a free-standing ZrO2 slab (parent phase: monoclinic P21/c, orientation: (110), cation layers: 8) (with 3 × (O added as a peroxide) on each face per 39 Å² cell) was studied in r²SCAN+rVV10 (remark: not checked against measurements), where its mean d(M–O_3c) at the surface equals 2.08 Å, its mean Bader charge q_B of μ_3-O at the surface equals -1.28 e, its mean bond length of peroxide O bound to 1 cation (at the surface) equals 2.04 Å, its mean Bader charge of peroxide O bound to 1 cation (at the surface) equals -0.57 e, its mean bond length of peroxide O bound to 2 cations (at the surface) equals 2.18 Å and its mean Bader charge of peroxide O bound to 2 cations (at the surface) equals -0.65 e.

Within r²SCAN+rVV10, a free-standing HfO2 slab (parent phase: monoclinic P21/c, orientation: (-111), cation layers: 8) (with 4 H2O taken up on each face per 44 Å² cell) (remark: not checked against measurements) is found to have a mean d(M–O_3c) at the surface of 2.12 Å, a mean Bader charge q_B of μ_3-O at the surface of -1.32 e, a mean d(M–O_4c) at the surface of 2.17 Å, a mean Bader charge q_B of μ_4-O at the surface of -1.35 e, a mean d(M–OH) for surface OH bonded to 1 cation of 2.15 Å and an average Bader charge of surface OH bonded to 1 cation of -0.69 e.

an isolated slab with 8 metal-atom layers built from bulk P42/nmc Hf0.5Zr0.5O2 in the (101) orientation (indexed on a 3.6 × 3.6 × 5.2 Å cell, Hf and Zr in alternate planes, with 4 × (O replaced by 2 F) on each face per 45 Å² cell) was studied in r²SCAN+rVV10 (remark: not checked against measurements; the film left that phase as it relaxed, and what it became depends on the search), where its average M–O_3c bond length at the lower-vacuum-level surface equals 2.06 Å, its average QTAIM atomic charge of O coordinated to 3 cations at the surface with the lower vacuum level equals -1.25 e, its average M–O_4c bond length at the lower-vacuum-level surface equals 2.19 Å and its average QTAIM atomic charge of O coordinated to 4 cations at the surface with the lower vacuum level equals -1.33 e.